Crystal  Symmetry  Functional  Result
Ba3OS2  P-3m1  LAK  hole conductivity effective mass (directional harmonic mean) 0.756 m_0
barium silver oxide BaAgO₂  P4/mmm  DFT-r2SCAN  cell volume per atom 16.7 A^3/atom
titanium gallium nitride Ti₂GaN  R3m  DFT-r2SCAN  cell volume per atom 12.9 A^3/atom
LaSbO₄  C2/c  DFT-r2SCAN  computed electronic band gap 3.11 eV
Ti₄RhIn intermetallic  P4/mmm  DFT-r2SCAN  electronic DOS in a window of about ±0.2 eV centered on the Fermi energy 0.590 states/eV per atom
Ga4AlSb5  Imm2  DFT-PBEsol  ΔE_f -0.12 eV per atom
Au3Sn6BiSb2  C2/m  PET-OMat-S (machine-learned potential)  polycrystalline transverse sound velocity 1.615 km/s; Debye temperature from elastic wave velocities 179.7 K
TaW₂Ti intermetallic  C2/m  DFT-PBEsol  compression modulus 236 GPa